With r2SCAN, we obtain for L12 Al3Sc Σ5 (310)[001] STGB containing Si substituted for Al (1.89 solute atoms per nm²) a shortest Si-Al distance of 2.47 Å, a shortest Si-Sc distance of 2.81 Å and an expansion normal to the boundary, relative to the clean one of -0.05 Å.
Calculations on Si at the Σ3(112)[1-10] symmetric tilt GB in fcc Al (substituting for Al, 5.12 solute atoms per nm²) with r2SCAN (remark: the solute changed the boundary's structure) yield a shortest Si-Al distance of 2.61 Å, a shortest Si-Si distance of 2.82 Å and an expansion normal to the boundary, relative to the clean one of -0.49 Å.